* a-InGaZnO (In:Ga:Zn = 2:1:3), O atom (bonded to 1 In, 1 Ga and 1 Zn at 1.81 to 2.07 Å), defect-free, quenched sample 7: LAK on r2SCAN geometries (remark: such values missed their lab check; a learned potential made the glass) ¹⁷O NMR quadrupolar coupling parameter C_Q -3.72 MHz